Computed values

Formula	System	Theory	Remark	Solute segregation energy to the lowest-energy site from a substitutional site in bulk Rh (negative if bound) [eV]
Zr solute at the Σ3 (111)[1-10] STGB in fcc Rh	one solute atom per 0.75 nm²	PBEsol	the same calculation in r2SCAN missed its lab check	-0.10